First-principles data

rev-vdW-DF2 run on Y2CuGa, (110) film, about 7 Å thick finished: electronic density of states near the Fermi level (within about 0.2 eV) = 0.740 states/eV per atom
DFT-r2SCAN run on orthorhombic SrCa3Ag3Pd (space group Pmm2) finished: mean atomic volume = 25.3 Å3/atom
DFT-r2SCAN run on orthorhombic Pb8S7Se (space group Cmmm), neutral antisite lead on the sulfur sublattice (PbS) (site 1 of 3), supercell size: 32 atoms (remark: doubtful: the moment doesn't fit the electron count, so bands are partly filled on this k-mesh) finished: total spin moment ms of the cell = 0.666 μ_B, largest on-site spin moment = 0.114 μ_B
DFT-r2SCAN run on Sr2CuGaO3S (space group P4/nmm), (100) surface, 7.7 Å film finished: EA = 2.95 eV
DFT-HSE06 run on trigonal Mg6IrPd2 (space group P-3m1) finished: calculated VBM–CBM gap = 0.00 eV
DFT-HSE06 run on orthorhombic Nb5Te (space group Cmmm), neutral vacancy on the tellurium sublattice (VTe), supercell size: 24 atoms finished: electronic density of states near the Fermi level (within about 0.4 eV) = 0.724 states/eV per atom
mBEEF run on triclinic Pt5Cu3 (space group P1), neutral vacancy on the platinum sublattice (VPt) (site 4 of 5), 24-atom supercell, Cu-rich conditions (remark: doubtful: it includes the strain energy of another functional's geometry) finished: E_f = 1.32 eV
PET-OMat-S (machine-learned potential) run on MnCuPt8Pd6 (space group Cmmm) finished: E_f = -0.13 eV per atom
DFT-HSE06 run on Al4PAs3 (space group I-42m), neutral Al-on-As antisite (site 2 of 2), 64-atom cell (remark: doubtful) finished: calculated largest Eg near the Fermi energy = 0.376 eV, calculated HOMO-LUMO energy gap ΔEHL = 0.376 eV
r2SCAN+SOC run on tetragonal Mg2TaPt3 (space group P4/mmm) finished: E_f = -0.79 eV per atom
HSE06+D3 run on orthorhombic AlOCl (space group Pca21), two-dimensional (2D) nanosheet, thickness 1 layer finished: calculated minimum direct energy gap = 5.896 eV
HISS run on Sc4RuPd3 (space group P4/mmm), (110) surface, 4.5 Å film (remark: doubtful: it includes the strain energy of another functional's geometry) finished: surface energy σ = 1.54 J m-2